ωB97M-V/SMD//B3LYP-D4 with 12 explicit outer waters plus a DLPNO-CCSD(T) correction found without them predicts that the aqueous equilibrium [WO2F3(OH)]²⁻ + HF ⇌ [WO2F4]²⁻ + H2O (remark: not checked against measurements, and ωB97M-V/SMD's mean absolute error on binding constants is 1.8 log units) has a decimal logarithm of the equilibrium constant K at 25 °C of 5.3.
ωB97M-V/C-PCM//B3LYP-D4 with no outer waters gives the aqueous equilibrium [AsO2(OH)2]⁻ + H4SiO4 ⇌ [AsO2(H3SiO4)(OH)]⁻ + H2O (ligand, in any protonation state: silicate) (remark: not checked against measurements, and ωB97M-V/SMD's mean absolute error on binding constants is 8.1 log units) a decimal logarithm of the equilibrium constant K at 25 °C of 0.8.
PBE0-D3(BJ)/SMD//B3LYP-D4 with no outer waters gives the reaction [HfF3(OH)(H2O)2] + HF ⇌ [HfF4(H2O)2] + H2O in aqueous solution (remark: not checked against measurements, and ωB97M-V/SMD's mean absolute error on binding constants is 8.1 log units) a decimal logarithm of the equilibrium constant K at 25 °C of 10.2.
ωB97M-V/SMD//B3LYP-D4 with no outer waters gives the reaction of [VO2(OH)2]⁻ with C2H4O2 in water to give [VO2(C2H3O2)(OH)]⁻ and H2O (ligand, in any protonation state: acetate) (remark: not checked against measurements, and ωB97M-V/SMD's mean absolute error on binding constants is 8.1 log units) a decimal logarithm of the equilibrium constant K at 25 °C of 0.0 and a standard reaction Gibbs energy at 25 °C of 0.2 kJ mol⁻¹.
ωB97M-V/SMD//B3LYP-D4 with 12 explicit outer waters plus a DLPNO-CCSD(T) correction found without them gives the reaction of [Sb(OH)4]⁻ with H3PO4 in water to give [Sb(HPO4)(OH)2(H2O)]⁻ and H2O (ligand, in any protonation state: phosphate) (remark: not checked against measurements, and ωB97M-V/SMD's mean absolute error on binding constants is 1.8 log units) a decimal logarithm of the equilibrium constant K at 25 °C of 12.6.
PBE0-D3(BJ)/SMD//B3LYP-D4 with no outer waters gives the complexation of aqueous Ti(OH)4(H2O)2 by C4H6O6 to form Ti(C4H4O6)(OH)2(H2O)2 plus 2 H2O (ligand, in any protonation state: L-tartrate) (remark: not checked against measurements, and ωB97M-V/SMD's mean absolute error on binding constants is 8.1 log units) a decimal logarithm of the equilibrium constant K at 25 °C of 11.3.
LC-ωPBE-D3(BJ)/SMD//B3LYP-D4 with no outer waters gives the reaction of [TeO(OH)5]⁻ with H3PO4 in water to give [Te(HPO4)(OH)5]⁻ and H2O (ligand, in any protonation state: phosphate) (remark: not checked against measurements, and ωB97M-V/SMD's mean absolute error on binding constants is 8.1 log units) a decimal logarithm of the equilibrium constant K at 25 °C of 9.1.
ωB97M-V/C-PCM//B3LYP-D4 with no outer waters and a literature proton hydration energy gives Ti(OH)4(H2O)2(aq) + H⁺ + HCO3⁻ = Ti(HCO3)(OH)3(H2O)2(aq) + H2O (ligand, in any protonation state: carbonate) (remark: not checked against measurements, and ωB97M-V/SMD's mean absolute error on binding constants is 8.1 log units) a decimal logarithm of the equilibrium constant K at 25 °C of 9.8.